DFT results

When CuCd2GaTe4 (I-4) (temperature: 300) is calculated with r²SCAN+rVV10, the c-axis lattice thermal conductivity at 300 K from the Boltzmann transport equation with r2SCAN is 4.27 W/m·K and the κ_L enhancement of the isotopically pure crystal over natural abundance at 300 K in r2SCAN with van der Waals interactions is 1.15 %.
When CdBe4Te5 (I-4) (temperature: 300) is calculated with r2SCAN, the c-axis lattice thermal conductivity at 300 K from the Boltzmann transport equation with r2SCAN is 11.26 W/m·K.
When PbZrO4 (P2/c) (temperature: 300) is calculated with r2SCAN, the c-axis lattice thermal conductivity at 300 K from the Boltzmann transport equation with r2SCAN is 9.95 W/m·K.
We ran r²SCAN+rVV10 on MgCdZn2Te4 (I-4) (temperature: 300) and found that its c-axis lattice thermal conductivity at 300 K from the Boltzmann transport equation with r2SCAN is 6.53 W/m·K.